DFT results

r2SCAN predicts that the (10-11) surface of YCr6Ge6 (P6/mmm) (3.9 Å film) has a mean distance to the nearest neighbour of 2.329 Å, a distance between the film's outermost nuclei of 4.753 Å and a shortest distance between two atoms of 2.114 Å.
B1WC predicts that a neutral O vacancy (next to 1 Hf and 2 V) in V4HfTiO10 (Amm2) (48-atom cell) (remark: doubtful) has a theoretical widest gap near the Fermi level of 1.318 eV and a theoretical gap between filled and empty levels of 1.318 eV.
HSE06 gives the (10-10) surface of Sc3RuAl3Sn2 (P-62m) (6.0 Å film) a theoretical band gap of 0.00 eV.
HSE06 predicts that a (100) film of CuNb2O6 (about 11 Å thick (on the ordered crystal's own axes)) (remark: not the ground state) has a theoretical band gap of 3.15 eV.
PBEsol+DMFT gives Cr substituting for Zn in Cu2ZnSnS4 (I-42m) (1 in 5) a largest lasting moment of a d shell in the paramagnet of 4.442 μB and a largest instantaneous moment of a d shell of 4.511 μB.
r2SCAN gives a neutral P_Sb center in Ga8P5Sb3 (R3) (32-site supercell, all Δμ = 0 relative to the elemental phases) a formation energy of -0.64 eV.
SG4 gives ZnAu2MgBa (C2) a density of states within about 0.4 eV of the Fermi level of 0.465 states/eV per atom.
N12-SX predicts that a 2D sheet of SnAt2 (P63mc) (2-layer-thick film) has a theoretical smallest direct gap of 2.046 eV and a hole mass (harmonic mean over directions) of 1.016 m_e.
PBEsol predicts that Sr4Ag (R-3m) has a density of states within about 0.4 eV of the Fermi level of 1.004 states/eV per atom.
PBEsol gives a (101)-oriented surface of PtZr4Si (P4/mcc) (4.2 Å thick) a work function of 3.80 eV.
PBEsol+SOC predicts that a (0001)-oriented surface of Pd3V (P63/mmc) (4.4 Å thick) (remark: doubtful) has a work function of 5.13 eV.
WC predicts that a neutral Sb vacancy (site 1 of 6) in Ga6AlAsSb6 (R3m) (42-atom cell) has a density of states within about 0.4 eV of the Fermi level of 0.170 states/eV per atom.